Relaxed structures from a DFT study of Mg on Al's site at the As core of the 30° Shockley partial in AlAs (F-43m)

They can include metastable forms and reference structures, such as a clean host or a free molecule. Learned potentials proposed many of the starting structures, and made any amorphous part.

The defect in the dipole's cell (Al287As288Mg, charge -1), relaxed in r2SCAN:
576
Lattice="21.4726 -19.6914 0.9582 20.3661 19.6914 -0.876 0 0 16.0645" pbc="T T T"
As 12.511 9.423 -0.385
Al 14.849 10.23 -0.26
Al 28.768 10.235 -0.306
As 17.21 6.133 -0.216
As 24.184 6.13 -0.177
Al 19.533 6.944 -0.178
Al 26.496 6.944 -0.23
As 19.511 9.404 -0.189
As 26.464 9.4 -0.23
Al 21.831 10.22 -0.181
As 14.877 12.695 -0.23
Al 17.21 13.509 -0.153
Al 24.147 13.497 -0.168
Al 24.253 3.673 -0.123
As 21.833 12.679 -0.141
As 17.276 15.969 -0.061
As 24.168 15.954 -0.086
Al 15.206 0.384 0.048
Al 19.609 16.805 -0.035
Al 26.907 -2.86 0.218
As 13.006 -0.528 0.181
Al 13.034 -2.938 0.317
As 31.693 -3.594 0.367
Al 10.744 -6.304 0.48
Al 31.671 -6.079 0.469
As 10.783 -3.901 0.5
As 8.4 -7.018 0.604
Al 6.102 -2.9 0.727
Al 34.047 -2.819 0.827
As 6.111 -0.431 0.898
Al 3.888 0.447 0.981
As 41.279 -0.423 1.071
Al 38.979 0.409 1.133
As 34.213 -0.375 1.228
As 4.231 2.89 1.212
Al 6.599 3.683 1.267
As 6.652 6.148 1.37
Al 34.545 3.749 1.479
As 34.585 6.198 1.516
Al 8.997 6.944 1.543
As 11.428 2.795 1.624
As 32.237 3.021 1.636
Al 11.345 10.268 1.6
As 13.698 6.128 1.692
Al 29.954 7.007 1.661
As 29.938 9.451 1.683
As 9.573 -0.631 1.831
Al 13.747 3.66 1.754
Al 27.722 3.682 1.827
As 20.704 6.13 1.837
As 27.662 6.142 1.771
Al 16.029 6.945 1.778
Al 23.02 6.945 1.831
As 16.018 9.409 1.76
As 22.991 9.402 1.823
Al 18.346 10.224 1.817
Al 25.306 10.215 1.786
As 25.297 12.67 1.823
As 30.081 -0.427 1.916
As 18.45 2.858 1.875
As 25.419 2.859 1.89
Al 20.767 3.673 1.894
As 18.363 12.685 1.857
Al 20.686 13.506 1.877
Al 23.056 16.803 1.947
As 23.257 -0.422 2.031
Al 11.789 0.369 2.046
Al 25.561 0.402 1.999
As 20.737 15.967 1.967
As 16.327 -0.419 2.1
Al 18.616 0.405 2.052
As 18.759 -16.819 2.211
Al 21.074 -15.988 2.172
As 21.144 -13.528 2.248
Al 21.139 -6.149 2.247
As 21.081 -3.693 2.175
Al 16.44 -2.874 2.213
Al 23.396 -2.876 2.178
Al 16.528 -12.692 2.31
Al 23.468 -12.708 2.253
As 16.533 -10.239 2.335
As 23.492 -10.247 2.28
Al 18.845 -9.423 2.286
Al 25.82 -9.431 2.32
As 18.824 -6.967 2.267
As 25.812 -6.969 2.291
As 14.155 -3.741 2.333
As 28.098 -3.686 2.267
Al 30.421 -2.829 2.303
Al 32.213 0.669 2.302
Al 14.189 -6.185 2.366
Al 28.14 -6.144 2.361
Al 9.566 -3.027 2.43
As 30.492 -10.268 2.462
Al 11.895 -9.455 2.473
As 11.883 -7.011 2.509
As 32.839 -6.943 2.508
Al 7.239 -6.209 2.624
Al 35.184 -6.159 2.725
As 7.25 -3.763 2.686
As 35.24 -3.697 2.816
Al 7.486 0.404 2.771
Al 37.594 -2.887 2.913
As 2.824 -0.424 2.996
Al 0.54 0.419 3.045
As 37.818 -0.432 3.119
Al 35.517 0.373 3.218
As 7.81 2.823 3.266
As 35.664 2.855 3.447
Al 33.433 6.994 3.546
Al 10.19 3.58 3.57
As 10.178 6.071 3.574
As 12.51 9.414 3.631
Al 31.143 3.824 3.677
As 31.102 6.256 3.666
Al 12.507 6.934 3.677
Al 28.78 10.245 3.706
As 14.936 2.848 3.81
As 28.888 2.86 3.824
As 17.206 6.127 3.802
As 24.19 6.135 3.836
Al 19.532 6.944 3.839
Al 26.501 6.957 3.783
As 19.513 9.405 3.827
As 26.471 9.414 3.784
Al 14.845 10.23 3.757
Al 21.834 10.224 3.836
As 14.867 12.697 3.788
Al 24.164 13.508 3.847
As 21.946 2.857 3.911
Al 17.267 3.666 3.867
Al 24.253 3.677 3.89
As 21.846 12.685 3.874
Al 17.201 13.508 3.867
As 24.216 15.972 3.925
As 19.808 -0.422 4.05
As 26.69 -0.419 4.041
Al 22.1 0.402 4.031
Al 28.993 0.383 3.961
As 17.257 15.968 3.965
Al 19.588 16.801 3.986
Al 15.083 0.397 4.063
As 22.218 -16.811 4.176
Al 17.6 -15.997 4.233
Al 24.55 -15.982 4.184
As 17.616 -3.702 4.214
As 24.577 -3.696 4.207
Al 19.918 -2.877 4.178
Al 26.897 -2.866 4.241
As 12.748 -0.437 4.191
As 17.67 -13.533 4.303
As 24.625 -13.521 4.266
Al 19.984 -12.709 4.264
Al 26.961 -12.708 4.325
As 20.002 -10.247 4.291
As 26.995 -10.24 4.342
Al 22.322 -9.428 4.284
As 22.308 -6.969 4.263
Al 17.666 -6.157 4.28
Al 24.631 -6.153 4.285
Al 12.964 -2.889 4.308
As 13.071 -10.258 4.45
Al 15.38 -9.44 4.36
Al 29.33 -9.418 4.444
As 15.363 -6.992 4.355
As 29.344 -6.941 4.393
As 31.706 -3.586 4.379
Al 10.696 -6.154 4.504
Al 31.675 -6.075 4.482
As 10.653 -3.671 4.527
As 8.397 -6.996 4.619
Al 6.174 -2.901 4.737
Al 34.085 -2.85 4.829
As 6.419 -0.434 4.846
Al 32.283 0.668 4.892
Al 4.086 0.413 4.96
As 41.207 -0.425 5.107
Al 38.914 0.411 5.172
As 4.263 2.872 5.217
As 34.422 -0.443 5.262
Al 6.616 3.676 5.271
As 6.661 6.143 5.372
Al 34.568 3.753 5.481
As 34.594 6.2 5.536
Al 9.005 6.934 5.547
Al 11.345 10.268 5.614
As 11.391 2.787 5.68
As 32.28 2.998 5.657
As 13.691 6.116 5.715
Al 29.95 7.017 5.691
As 29.937 9.46 5.704
Al 13.737 3.646 5.79
Al 27.714 3.688 5.816
As 27.658 6.148 5.784
Al 16.026 6.939 5.796
Al 23.024 6.945 5.845
As 16.017 9.404 5.774
As 22.992 9.402 5.839
Al 18.346 10.221 5.832
Al 25.307 10.215 5.803
As 25.297 12.669 5.843
As 18.462 2.859 5.892
As 25.412 2.861 5.903
Al 20.777 3.674 5.91
As 20.707 6.131 5.852
As 18.367 12.683 5.869
Al 20.69 13.507 5.889
Al 23.067 16.809 5.949
As 16.334 -0.426 6.041
As 30.276 -0.361 5.959
Al 18.627 0.404 6.027
Al 25.534 0.404 6.031
As 20.747 15.968 5.972
As 23.241 -0.424 6.06
As 18.743 -16.818 6.23
Al 21.061 -15.986 6.192
As 21.083 -3.696 6.2
Al 16.444 -2.881 6.207
Al 23.396 -2.877 6.198
As 21.138 -13.525 6.266
Al 16.535 -12.694 6.328
Al 23.461 -12.699 6.272
As 23.491 -10.238 6.296
Al 18.849 -9.425 6.307
Al 25.82 -9.421 6.338
As 18.827 -6.969 6.291
As 25.82 -6.958 6.308
Al 21.141 -6.152 6.268
As 14.149 -3.723 6.292
As 28.122 -3.662 6.279
Al 30.451 -2.791 6.315
Al 11.661 0.386 6.255
As 16.538 -10.243 6.36
Al 14.192 -6.177 6.357
Al 28.149 -6.125 6.374
As 30.495 -10.276 6.47
Al 11.897 -9.457 6.458
As 11.888 -7.013 6.459
As 32.836 -6.943 6.524
Al 7.24 -6.215 6.652
As 7.235 -3.77 6.738
Al 9.544 -3.011 6.652
Al 35.179 -6.158 6.751
As 35.226 -3.696 6.857
Al 37.578 -2.88 6.941
As 2.868 -0.415 6.937
Al 0.571 0.419 7.011
Al 7.37 0.44 6.977
As 37.765 -0.421 7.18
As 9.544 -0.603 7.262
Al 35.466 0.434 7.307
As 7.781 2.863 7.303
As 35.663 2.892 7.477
Al 10.175 3.609 7.621
As 10.171 6.093 7.592
Al 33.427 7.005 7.561
As 12.512 9.421 7.646
Al 31.121 3.762 7.668
As 31.112 6.212 7.672
Al 12.506 6.943 7.697
Al 28.771 10.24 7.726
As 14.966 2.857 7.827
As 28.854 2.886 7.83
As 17.216 6.14 7.818
Al 26.498 6.948 7.802
As 19.514 9.409 7.843
As 26.467 9.405 7.802
Al 14.849 10.229 7.772
As 14.877 12.693 7.801
Al 29.029 0.437 7.913
As 21.947 2.856 7.932
Al 17.284 3.682 7.882
Al 24.256 3.676 7.909
As 24.187 6.133 7.855
Al 19.539 6.95 7.854
Al 21.835 10.224 7.852
As 21.838 12.683 7.89
Al 17.21 13.509 7.879
Al 24.153 13.501 7.864
As 24.177 15.96 7.944
As 26.729 -0.409 8.03
As 17.276 15.969 7.971
Al 19.61 16.805 7.998
As 13.001 -0.463 8.122
As 19.773 -0.418 8.065
Al 15.245 0.412 8.055
Al 22.075 0.4 8.051
As 22.227 -16.812 8.182
Al 24.56 -15.984 8.187
As 17.597 -3.695 8.229
As 24.586 -3.689 8.224
Al 19.905 -2.873 8.192
Al 17.607 -15.991 8.26
As 17.673 -13.529 8.325
As 24.629 -13.523 8.272
Al 19.986 -12.706 8.284
Al 26.965 -12.715 8.333
As 20.007 -10.245 8.31
Al 22.326 -9.425 8.304
As 22.314 -6.966 8.282
Al 17.655 -6.152 8.296
Al 24.636 -6.148 8.302
Al 13.026 -2.924 8.318
Al 26.908 -2.859 8.252
As 26.995 -10.246 8.353
Al 15.368 -9.431 8.373
As 15.346 -6.978 8.364
As 29.34 -6.942 8.405
As 31.692 -3.593 8.398
As 13.051 -10.232 8.469
Al 29.328 -9.417 8.451
Al 10.751 -6.301 8.512
Al 31.67 -6.078 8.499
As 10.784 -3.891 8.525
As 8.406 -7.011 8.636
Al 6.111 -2.895 8.76
Al 34.047 -2.818 8.859
As 6.16 -0.423 8.908
Al 3.919 0.445 9.004
As 41.279 -0.423 9.106
Al 38.98 0.409 9.167
As 4.237 2.89 9.241
As 34.211 -0.375 9.261
Al 6.6 3.69 9.307
As 6.653 6.155 9.396
Al 34.545 3.75 9.512
As 34.586 6.198 9.55
Al 8.996 6.962 9.56
Al 11.346 10.275 9.63
As 11.438 2.822 9.674
As 32.237 3.022 9.669
As 13.705 6.142 9.727
Al 29.955 7.011 9.693
As 29.94 9.456 9.715
As 9.617 -0.603 9.795
Al 13.761 3.677 9.802
As 27.663 6.145 9.804
Al 16.036 6.954 9.814
As 16.023 9.416 9.793
Al 18.35 10.228 9.85
Al 25.31 10.222 9.819
As 30.081 -0.427 9.95
As 18.459 2.862 9.913
As 25.42 2.86 9.923
Al 20.774 3.677 9.928
Al 27.723 3.684 9.86
As 20.708 6.135 9.87
Al 23.025 6.949 9.863
As 22.995 9.407 9.856
As 18.367 12.689 9.889
As 25.304 12.678 9.855
Al 20.69 13.51 9.909
Al 25.561 0.404 10.033
As 20.744 15.97 9.998
Al 23.064 16.805 9.979
As 16.335 -0.416 10.106
As 23.257 -0.42 10.066
Al 11.827 0.399 10.064
Al 18.623 0.408 10.069
As 18.76 -16.819 10.245
Al 21.075 -15.988 10.206
As 21.082 -3.692 10.21
Al 16.44 -2.872 10.236
Al 23.397 -2.874 10.211
As 21.145 -13.527 10.282
Al 16.529 -12.692 10.344
Al 23.469 -12.708 10.288
As 23.493 -10.246 10.314
Al 18.846 -9.422 10.32
As 18.825 -6.966 10.302
As 25.813 -6.968 10.325
Al 21.14 -6.148 10.281
As 14.15 -3.724 10.337
As 28.098 -3.685 10.3
Al 30.422 -2.828 10.336
Al 32.213 0.67 10.336
As 16.534 -10.238 10.37
Al 25.82 -9.43 10.354
Al 14.188 -6.172 10.382
Al 28.14 -6.143 10.392
As 30.491 -10.254 10.481
Al 11.895 -9.443 10.507
As 11.881 -6.996 10.546
As 32.84 -6.938 10.538
Al 9.578 -3 10.458
Al 7.247 -6.199 10.658
As 7.264 -3.749 10.716
Al 35.185 -6.156 10.757
As 35.241 -3.695 10.847
Al 7.522 0.425 10.791
Al 37.595 -2.885 10.945
As 2.846 -0.422 11.02
Al 0.555 0.419 11.073
As 37.818 -0.431 11.151
Al 35.517 0.374 11.25
As 7.826 2.843 11.293
As 35.665 2.856 11.48
Al 10.199 3.652 11.612
As 10.172 6.127 11.584
Al 33.432 6.999 11.578
Al 31.143 3.826 11.71
As 31.102 6.258 11.698
Al 12.511 6.954 11.711
As 12.514 9.431 11.661
Al 28.783 10.253 11.738
As 14.943 2.858 11.847
As 17.213 6.136 11.836
Al 26.502 6.96 11.815
As 26.474 9.417 11.817
Al 14.849 10.24 11.789
As 14.871 12.705 11.819
As 21.946 2.858 11.946
As 28.887 2.861 11.857
Al 17.267 3.674 11.902
Al 24.253 3.678 11.923
As 24.191 6.136 11.869
Al 19.536 6.948 11.871
As 19.517 9.409 11.859
Al 21.837 10.227 11.868
As 21.849 12.689 11.905
Al 17.205 13.512 11.899
Al 24.167 13.511 11.879
Al 28.992 0.383 11.994
As 17.261 15.972 11.996
As 24.222 15.976 11.957
Al 19.592 16.804 12.017
As 12.806 -0.427 12.139
As 19.794 -0.418 12.082
As 26.689 -0.42 12.075
Al 15.09 0.397 12.068
Al 22.091 0.402 12.063
As 22.223 -16.811 12.207
Al 24.556 -15.983 12.216
As 17.606 -3.695 12.245
As 24.575 -3.696 12.242
Al 19.91 -2.873 12.208
Al 17.601 -15.996 12.267
As 17.67 -13.531 12.337
As 24.63 -13.522 12.298
Al 19.985 -12.707 12.297
As 20.003 -10.246 12.325
Al 22.323 -9.427 12.318
As 22.307 -6.967 12.298
Al 24.631 -6.153 12.319
Al 17.661 -6.149 12.311
Al 26.897 -2.866 12.275
Al 12.97 -2.85 12.316
Al 26.966 -12.707 12.359
As 26.997 -10.24 12.374
Al 15.377 -9.428 12.39
As 15.356 -6.978 12.38
As 29.345 -6.94 12.424
As 31.707 -3.584 12.411
As 13.07 -10.252 12.481
Al 29.332 -9.416 12.474
Al 10.693 -6.116 12.54
Al 31.676 -6.073 12.514
As 10.649 -3.625 12.573
As 8.401 -6.987 12.652
Al 6.183 -2.895 12.772
Al 34.086 -2.849 12.861
As 6.447 -0.43 12.872
Al 32.283 0.669 12.925
Al 4.108 0.412 12.988
As 41.213 -0.424 13.132
Al 38.919 0.412 13.202
As 4.268 2.871 13.248
As 34.422 -0.441 13.294
Al 6.621 3.671 13.307
As 6.667 6.141 13.405
Al 34.568 3.755 13.512
As 11.366 2.889 13.65
As 34.594 6.202 13.567
Al 9.008 6.945 13.581
Al 11.347 10.273 13.647
As 32.28 3 13.689
As 13.702 6.142 13.744
Al 29.949 7.019 13.723
As 29.937 9.462 13.735
Al 13.698 3.671 13.804
Al 27.712 3.687 13.848
As 27.658 6.148 13.816
Al 16.03 6.953 13.828
As 16.023 9.416 13.806
Al 25.304 10.211 13.836
As 18.456 2.858 13.926
As 25.411 2.86 13.936
Al 20.771 3.672 13.944
As 20.706 6.13 13.885
Al 23.022 6.943 13.877
As 22.989 9.399 13.872
Al 18.35 10.227 13.864
As 18.369 12.688 13.901
As 25.29 12.663 13.876
Al 20.692 13.51 13.921
As 30.276 -0.361 13.992
As 20.748 15.97 14.003
Al 23.069 16.809 13.981
As 16.313 -0.419 14.079
As 23.233 -0.424 14.093
Al 18.607 0.402 14.064
Al 25.528 0.403 14.063
Al 21.065 -15.986 14.223
As 21.075 -3.693 14.232
Al 16.426 -2.871 14.239
Al 23.39 -2.877 14.23
As 18.745 -16.817 14.261
As 21.141 -13.525 14.298
Al 23.465 -12.7 14.304
As 23.494 -10.239 14.329
Al 18.846 -9.419 14.338
As 18.821 -6.963 14.323
As 25.821 -6.959 14.34
Al 21.136 -6.149 14.3
As 14.132 -3.71 14.318
As 28.123 -3.664 14.312
Al 30.452 -2.792 14.348
Mg 11.641 0.41 14.285
Al 16.534 -12.688 14.359
As 16.535 -10.235 14.39
Al 25.823 -9.423 14.371
Al 14.185 -6.159 14.385
Al 28.151 -6.128 14.409
As 30.496 -10.267 14.504
Al 11.894 -9.447 14.487
As 11.883 -7.003 14.487
As 32.837 -6.939 14.557
Al 7.232 -6.222 14.684
Al 9.518 -2.981 14.724
Al 35.181 -6.155 14.784
As 7.223 -3.784 14.772
As 35.228 -3.694 14.89
Al 37.58 -2.878 14.973
As 2.87 -0.414 14.962
Al 0.574 0.418 15.039
Al 7.352 0.412 15.047
As 37.768 -0.42 15.21
Al 35.468 0.434 15.338
As 7.774 2.848 15.336
As 9.489 -0.615 15.405
As 35.664 2.893 15.508
Al 10.171 3.618 15.608
As 10.163 6.104 15.635
Al 33.426 7.005 15.591
Al 31.121 3.761 15.7
As 31.111 6.212 15.703
Al 12.502 6.944 15.725
As 14.939 2.84 15.842
Al 29.028 0.436 15.944
As 28.853 2.885 15.862
Al 17.257 3.671 15.909
As 21.943 2.854 15.964
As 19.759 -0.417 16.103
As 26.728 -0.41 16.061
Al 22.065 0.398 16.086
As 22.228 -16.812 16.214
Al 24.562 -15.986 16.218
Al 19.895 -2.872 16.226
Al 17.608 -15.989 16.29
As 24.632 -13.524 16.304
Al 19.987 -12.705 16.315
As 20.006 -10.244 16.34
Al 22.326 -9.425 16.335
As 22.312 -6.966 16.312
Al 17.649 -6.147 16.329
Al 24.635 -6.149 16.333
As 17.587 -3.691 16.26
As 24.584 -3.69 16.254
As 17.673 -13.527 16.354
Al 26.971 -12.719 16.366
As 26.998 -10.249 16.387
Al 15.365 -9.424 16.404
As 15.338 -6.97 16.396
As 29.341 -6.946 16.441
As 13.049 -10.232 16.496
Al 29.331 -9.423 16.49
